Calculated properties

Crystal  System  Method  Remark  Log10 of the uptake rate on Cu(111) over that on SiOCH (150 °C)  Log10 of the uptake rate on Cu(111) over that on SiOCH (250 °C)  Log10 of the uptake rate on Cu(111) over that on SiOCH (350 °C)
Cu(111) (bare) versus SiOCH, represented by methylated amorphous SiO₂ with 2.8 Si–CH₃ and 1.4 OH per nm²  initial uptake of (diisopropylamino)silane after the inhibitor aniline (100 Pa; a layer with a one-molecule gap in each cell wherever it stays), 10 Pa precursor partial pressure  transition-state theory on rev-vdW-DF2//r²SCAN+rVV10 (no better than guessing on published processes)  this method missed its lab check on sticking probabilities; first steps on ideal surfaces, not a film's selectivity; one patch of a glass that a learned potential made; the slab may have a lower form; this approach missed its lab check on selectivity; uptake on Cu(111) is rough; uptake on SiOCH is rough  3.7  4.3  4.7